DFT results

| Formula | Space group | Case | Method | Remark | Result |
|---|---|---|---|---|---|
| tetragonal BeHg3S4 | No. 121 | -0.5% biaxial strain in the (001) plane | HISS | - | lowest zone-center optical phonon frequency (negative if imaginary) 36.75 cm-1 |
| orthorhombic HfCo5 | No. 65 | - | DFT (PBEsol) | - | lowest zone-center optical phonon frequency (negative if imaginary) 111.7 cm-1 |
| trigonal GaIn3As4 | No. 164 | - | CHGNet 0.3.0 (machine-learned potential) | - | lowest zone-center optical phonon frequency (negative if imaginary) -66.18 cm-1 |
| trigonal Pb3SeTe2 | No. 164 | - | DFT-LDA | - | lowest zone-center optical phonon frequency (negative if imaginary) 28.16 cm-1 |
| rhombohedral WMoS4 | No. 160 | - | GFN1-xTB (tight binding) | doubtful: it relaxed to a cell whose proportions differ from the given one's by over 8% | lowest zone-center optical phonon frequency (negative if imaginary) 26.02 cm-1 |
| rhombohedral Ba3Lu4O9 | No. 155 | +2% biaxial strain in the (0001) plane, other dimensions held | DFT (PBEsol) | - | lowest zone-center optical phonon frequency (negative if imaginary) 12.71 cm-1; mean high-frequency relative permittivity 4.369; isotropically averaged refractive index n(λ → ∞) 2.090; optical birefringence (extraordinary minus ordinary) 0.036 |
| monoclinic Cu3BiSe4 | No. 12 | - | DFT (r2SCAN) | - | lowest zone-center optical phonon frequency (negative if imaginary) 18.01 cm-1 |
| GaAsO3 | R3m | - | DFT-LDA | - | lowest zone-center optical phonon frequency (negative if imaginary) 196.9 cm-1; mean high-frequency relative permittivity 4.210; isotropically averaged refractive index n(λ → ∞) 2.052; optical birefringence (extraordinary minus ordinary) -0.065 |
| trigonal CsKRb2Te2 | No. 164 | - | DFT (r2SCAN) | - | lowest zone-center optical phonon frequency (negative if imaginary) 39.77 cm-1; mean high-frequency relative permittivity 3.995; isotropically averaged refractive index n(λ → ∞) 1.999 |
| tetragonal HfZrMoRh | No. 99 | - | MACE-MPA-0 (machine-learned potential) | - | lowest zone-center optical phonon frequency (negative if imaginary) 85.80 cm-1 |
| tetragonal SnTiGe2Te2 | No. 99 | +2.4% uniaxial strain along [001] | hybrid DFT (HSE06) | - | lowest zone-center optical phonon frequency (negative if imaginary) 25.66 cm-1 |
| orthorhombic WOF3 | No. 63 | +0.8% biaxial strain in the (100) plane | rVV10 | - | lowest zone-center optical phonon frequency (negative if imaginary) 86.62 cm-1 |